formula & space group & theory & enthalpy of mixing ΔH$_{mix}$ from the R$\bar{3}$m end members Y$_{2}$CS and Y$_{2}$CSe [meV atom⁻¹] \\
\hline
Y$_{6}$C$_{3}$SeS$_{2}$ & C2/m & HSE06 & 5.098 \\